Simulation summary

r²SCAN+rVV10 predicts that Bi₃AlS₆ (Cmc2₁) has a κ_L along a at room temperature (BTE, r2SCAN) of 0.63 W/m·K, a lattice thermal conductivity along the b axis at room temperature (BTE, r2SCAN) of 0.51 W/m·K, a κ_L along c at room temperature (r2SCAN-BTE) of 0.76 W/m·K, a thermal-conductivity-weighted median phonon mean free path at room temperature from r2SCAN BTE calculations of 5.6 nm, an isotopically pure average lattice thermal conductivity at room temperature (r2SCAN, BTE) of 0.64 W/m·K and a Γ_4ph/Γ_total of heat-carrying phonons at room temperature (r2SCAN, BTE) of 23.7 %.

r²SCAN+rVV10 gives Hf₆PtC₄ (Cmcm) (remark: without scattering by electrons; metallic, and in good metals electrons carry most of the heat; the lattice part leaves out scattering by electrons, so may be too high) a κ_L along a at room temperature (BTE, r2SCAN) of 22.13 W/m·K, a lattice thermal conductivity along the b axis at room temperature (BTE, r2SCAN) of 13.48 W/m·K, a κ_L along c at room temperature (r2SCAN-BTE) of 9.02 W/m·K, an isotopically pure average lattice thermal conductivity at room temperature (r2SCAN, BTE) of 15.73 W/m·K and a highest principal lattice thermal conductivity (LTC) at room temperature from an r2SCAN phonon BTE calculation of 22.13 W/m·K.